Calculated properties

Calculations on tetragonal Ir₂MnZn₅ (I4/mmm, #139) with DFT (r2SCAN) yield a net spin moment of 0.49 μB per atom.